First-principles data

SnPtS2Se2, sheet, +2% uniaxial strain in its plane, at right angles to a shortest lattice vector, other dimensions held
functional: r2SCAN
hole mass (harmonic mean over directions): 0.425 m_e
energy relative to the unstrained cell: 3.840 meV/atom
uniaxial stress, positive in tension: 1.607 N/m

C1 Si11 (C2)
functional: PBE
hole mass (harmonic mean over directions): 0.248 m_e

Hf3N2O3 (Cmcm), -2.25% uniaxial strain along [100]
functional: r2SCAN
hole mass (harmonic mean over directions): 0.874 m_e
energy relative to the unstrained cell: 5.386 meV/atom
uniaxial stress, positive in tension: -5.440 GPa

Ga1 O4 Ta1 (Cmc21)
functional: LDA
remark: doubtful
hole mass (harmonic mean over directions): 1.408 m_e

Hf2 O8 Si1 Sn1 (I-4m2)
functional: r2SCAN
remark: doubtful
hole mass (harmonic mean over directions): 3.965 m_e

Al1 O6 Sc3 (Cm)
functional: PBE
hole mass (harmonic mean over directions): 2.551 m_e

As1 F6 K1 Rb2 (Fm-3m), under +0.75% shear between [001] and [110]
functional: PBEsol
remark: doubtful
hole mass (harmonic mean over directions): 1.910 m_e

Ge3 N8 Si3 (Pm)
functional: GLLB-SC
hole mass (harmonic mean over directions): 1.466 m_e

H1 Li1 Nb2 O6 (R3)
functional: PBEsol
hole mass (harmonic mean over directions): 1.706 m_e

Hf1 O6 Pb2 Zr1 (Fm-3m)
functional: r2SCAN
remark: doubtful
hole mass (harmonic mean over directions): 0.771 m_e

Cd1 Ge2 O7 Sn1 (C2), under uniaxial strain of +1% in the [100] direction
functional: r2SCAN
hole mass (harmonic mean over directions): 2.385 m_e
energy relative to the unstrained cell: 0.512 meV/atom
uniaxial stress, positive in tension: 1.443 GPa

wurtzite MgTe (P63mc)
functional: r²SCAN+rVV10
hole mass (harmonic mean over directions): 0.499 m_e

Sr2HfTiO6 (Pmm2), +2.4% biaxial strain in the (001) plane, other dimensions held
functional: PBEsol
remark: doubtful
hole mass (harmonic mean over directions): 1.496 m_e

cubic K3Sb, under 3 GPa pressure
functional: LDA
hole mass (harmonic mean over directions): 0.789 m_e

Sc2InAl2N5 (Immm)
functional: LDA
remark: doubtful
hole mass (harmonic mean over directions): 0.507 m_e

S5 Se3 Sn4 (P3m1), under biaxial strain of +2% in the (0001) plane
functional: GLLB-SC
hole mass (harmonic mean over directions): 0.734 m_e

Mg1 O8 Sn7 (R3m)
functional: rev-vdW-DF2
hole mass (harmonic mean over directions): 1.990 m_e

Li1 Na1 Nb2 O6 (R3), -3.6% equibiaxial strain in (0001), other strain components zero
functional: GLLB-SC
hole mass (harmonic mean over directions): 2.532 m_e

O4 Ti1 Zr1 (P-4m2)
functional: LDA
remark: doubtful
hole mass (harmonic mean over directions): 1.477 m_e

O6 Si2 Ti1 (C222), under biaxial strain of -2.25% in the (100) plane
functional: PBEsol
hole mass (harmonic mean over directions): 2.100 m_e
mean in-plane stress, positive in tension: -3.409 GPa

Al1 Ga3 Sb4 (Pmm2), under uniaxial strain of +0.75% in the [010] direction
functional: PBEsol
remark: doubtful: the gap is so narrow that the bands may be inverted
hole mass (harmonic mean over directions): 0.062 m_e

I3 Sb1 (P63), under uniaxial strain of -3.6% in the [11-20] direction
functional: r²SCAN+D3(BJ)
remark: doubtful
hole mass (harmonic mean over directions): 2.982 m_e

TiGeSi4N8 (F-43m)
functional: PBEsol
remark: doubtful
hole mass (harmonic mean over directions): 1.227 m_e

Al1 B1 N2 (P3m1)
functional: LDA
hole mass (harmonic mean over directions): 0.875 m_e